Simulation summary

Ti4Nb3Rh [Pmmm]
functional: r2SCAN
Ti 3d partial density of states at the Fermi level per eV per Ti atom: 1.24
Nb 4d partial density of states at the Fermi level per eV per Nb atom: 1.29
Rh 4d partial density of states at the Fermi level per eV per Rh atom: 0.29

ZrTaAlC [P-6m2]
functional: r2SCAN
Zr 4d partial density of states at the Fermi level per eV per Zr atom: 0.84
Ta 5d partial density of states at the Fermi level per eV per Ta atom: 0.41
Al 3p partial density of states at the Fermi level per eV per Al atom: 0.18
C 2p partial density of states at the Fermi level per eV per C atom: 0.058